DFT results

Compound	Case	Method	Remark	Result
glassy SiO2	one H2 molecule, at one cell's bottleneck, in a ring of 7 Si and 7 O atoms, centred 2.27 Å from the nearest atom of the undisturbed glass, closest contact H to O 2.11 Å	r2SCAN+rVV10	not checked against measurements; a learned potential made the glass	barrier to permeation (highest point of the easiest path through the glass, relative to the free gas) 0.32 eV; barrier to diffusion (highest point of the easiest path through the glass, relative to the lowest site) 0.46 eV; zero-point correction to the barrier to permeation 0.11 eV
amorphous InGaZnO4 of low density (5.53 g/cm³)	O atom (bonded to 2 In and 1 Zn; 3.71 Å from the defect) at interstitial H (charge -1; as H on metal; nearest metals Zn at 1.8 Å, In at 1.9 Å, Zn at 2.5 Å, Ga at 2.8 Å and In at 3.1 Å)	r²SCAN	not checked against measurements; a learned potential made the glass; usually not the lowest form at this charge; without the cell's charged background, about 0.2 eV higher per unit of positive charge; with the core hole its sign may differ	initial-state O 1s binding-energy shift (relative to its element's mean in the defect-free film) -0.32 eV; initial-state O 1s binding-energy shift (relative to the same atom without the defect) -0.05 eV
buckled-dimer Si0.5Ge0.5(100)p(2×2) surface without adsorbates	C atom (bonded to H, N and C; one of 2 alike) of intact adsorbed pyridine, coverage 0.82 per nm²	r2SCAN ΔSCF on r2SCAN+rVV10 geometries	one random arrangement of the alloy; less sure, as electrons probably drifted into a level that the hole pulls down	core-level C 1s binding energy (from the vacuum level of the adsorbate-free surface, calibrated to one measured line) 290.85 eV
polar orthorhombic (Pca21) Hf0.5Zr0.5O2 with Y on 3.12% of the cation sites, Gd on 3.12% of the cation sites and compensating vacancies on 1.56% of the O sites	stress-free, one quasi-random Hf15Zr15YGdO63 cell	HSE	not checked against measurements; 4f levels left out	calculated band gap (counting any defect levels) 4.94 eV
Ru(0001) (clean surface)	H2O adsorbed on a full inhibitor layer of butanethiol (bound by BuSH → C4H9S* + ½ H2; 5.7 per nm²), 1.57 nm² cell	r2SCAN+rVV10	-	change in the cell's dipole moment on adsorption (positive if its positive end points outward) -0.01 e Å; change in work function on adsorption 0.00 eV; zero-point correction to the adsorption energy 0.08 eV; harmonic entropy of adsorption (250 °C, 1 bar) -136 J/(mol K)
interstitial H near the interface of HfO2/SiO2 on Si0.75Ge0.25(001) strained to Si	6.6 Å into the Si0.75Ge0.25 from interface 4, the lower (001) face of Si0.75Ge0.25 against SiO2, bonded to 2 Si at charge +1, bonded to 1 Si at charge -1	HISS	one site in one model; the same calculation in HSE06 missed its lab check	transition level above valence band of Si0.75Ge0.25 (+1/-1) 0.76 eV
O at the coincidence interface of Mo(110) with O-terminated α-quartz SiO2(0001)	most stable site, one solute atom per 1.19 nm², matched at 17:6 surface cells, rotated by 4.7°, SiO2 strained by -0.9% and -4.3%	r²SCAN	an idealized interface, with no sites tried inside the SiO2; the partner has distorted	shortest O-Mo distance from the solute 2.01 Å; shortest O-O distance from the solute 2.66 Å; Bader charge of the O solute -1.08 e; Voronoi volume of the O solute 14.2 Å³
amorphous In-Ga-Zn oxide (In:Ga:Zn = 5:1:6)	Zn atom (neighbours O at 1.94, 1.95 and 2.06 Å; nearest metal Zn at 2.85 Å; 1.8 Å from the defect) at an O vacancy (charge +1; the missing O was bonded to 1 In, 1 Ga and 2 Zn; nearest metals Ga at 1.7 Å, Zn at 1.8 Å, Zn at 2.0 Å, In at 2.6 Å and Zn at 3.3 Å)	LAK on r2SCAN geometries	not checked against measurements; a learned potential made the glass; the isotropic part lacks core polarization; this form is never the stable one in HSE06	isotropic ⁶⁷Zn hyperfine coupling 102 MHz; principal ⁶⁷Zn hyperfine value (smallest in size) 92.0 MHz; principal ⁶⁷Zn hyperfine value (middle in size) 95.0 MHz; principal ⁶⁷Zn hyperfine value (largest in size) 117 MHz